sylvanite (AgAuTe4), (010) slab, Ag-terminated, with 2 Te beneath by r2SCAN+rVV10 → outward relaxation of surface Ag atoms relative to the slab center -0.75 Å